r2SCAN+U run on NiCr3O6 in Pc finished: atomic volume = 9.6 Å^3/atom
r2SCAN+rVV10 run on (001)-oriented Ta3Ni4WTe4 surface in P2/m, no spin finished: γ_surf = 0.20 J m⁻²
r²SCAN run on molybdenum dinitride in P63/mmc finished: D_calc = 7.27 g/cm³, crystal binding energy relative to isolated atoms = 5.48 eV atom⁻¹
r²SCAN run on Co3Pt2O7 in P3 (remark: the magnetic order is undecided) finished: largest site-resolved magnetic moment = 2.48 Bohr magnetons, abs(P(EF)) = 45 %, energy gain of the FM state over the most stable alternative spin configuration = -2 meV per magnetic atom
r²SCAN run on Ti7CrC8 in Fm-3m finished: total magnetic moment per atom = 0.00 μB per atom
r2SCAN+U run on NiCoScF7 in P-1 finished: largest site-resolved magnetic moment = 2.65 Bohr magnetons, μ0M = 0.05 T, energy gain of the FM state over the most stable alternative spin configuration = -15 meV per magnetic atom
r²SCAN run on C15 ZrCo2 in Fd-3m finished: largest site-resolved magnetic moment = 1.39 Bohr magnetons, μ0M = 0.56 T, abs(P(EF)) = 33 %, energy gain of the FM state over the most stable alternative spin configuration = 47.2 meV per magnetic atom
r²SCAN run on SrMgPF in R-3m finished: total magnetic moment per atom = 0.00 μB per atom
r²SCAN run on Ti5BAs3 in P63/mcm finished: formation energy = -1.00 eV atom⁻¹
r2SCAN+rVV10 run on TiWO5 in P-1 finished: calculated band-gap energy = 1.94 eV
r2SCAN+rVV10 run on xenon dibromide in Cmce, no spin finished: formation energy = 0.36 eV atom⁻¹
r2SCAN+rVV10 run on Zr2As2Te in Pnma finished: atomic volume = 22.0 Å^3/atom
r²SCAN run on BaRu6O12 in I4/m finished: formation energy = -1.37 eV atom⁻¹
r2SCAN+rVV10 run on (010)-oriented Tl3In2O5(OH)5 surface in Pmn21 finished: VBM depth below vacuum = 5.75 eV
r²SCAN run on AgO in P21/c finished: shear modulus G = 20 GPa, Young's modulus E = 55 GPa
r²SCAN run on FeAlB in I41/amd finished: calculated band-gap energy = 0.00 eV